Simulation summary

crystal & space group & case & method & remark & ionization energy [eV] \\
\hline
CaSrSi(100) & Pnma, orthorhombic & Sr termination above Ca, from the bulk band edges & HSE06 & - & 2.34 \\
Nb$_{6}$Mg$_{3}$O$_{11}$(0001) & P-3m1, trigonal & Mg termination above Mg and 3 O, from the bulk band edges & r2SCAN & - & 3.59 \\
WO3 & Pbcm & (010) surface, ending in half a plane of O over half a plane of O and W, from the bulk band edges & HSE06 & - & 8.71 \\
Sr5Nb4O15 & P-3c1 & (0001) surface, ending in Sr over 3 O, from the bulk band edges & r2SCAN & - & 5.58 \\
Nd$_{7}$S$_{6}$Cl$_{9}$(100) & P2/c, monoclinic & half a layer of Cl termination above Cl and Nd, from the bulk band edges & r2SCAN+rVV10 & 4f levels left out & 5.46 \\
IrNd$_{2}$NaO$_{6}$(001) & P2$_{1}$/c, monoclinic & 0.5 O (out of 2 O) termination above NdO, NdO, 2 O, NaIr, 2 O, NdO, NdO, 2 O and NaIr, from the bulk band edges & r2SCAN & 4f levels left out & 4.81 \\
rubidium phosphate(100) & Pnma, orthorhombic & O termination above 2 Rb, from the bulk band edges & HSE06 & - & 5.89 \\
ScY$_{2}$N$_{3}$(10-11) & P-3m1, trigonal & half a layer of Sc termination above N, from the bulk band edges & r2SCAN & - & 2.82 \\